Computed values

r2SCAN+rVV10 gives Cl_S in free-standing monolayer 2H-WS2 (remark: such values missed their lab check) a (+/0) thermodynamic transition level above the valence band edge of 1.31 eV, a (+/0) thermodynamic transition level below the conduction band edge of 0.66 eV, a vacuum-aligned ε(+1/0) of -4.64 eV, a (0/−) thermodynamic transition level above the valence band edge of 2.16 eV, a (0/−) thermodynamic transition level below the conduction band edge of -0.19 eV and a vacuum-aligned ε(0/-1) of -3.79 eV.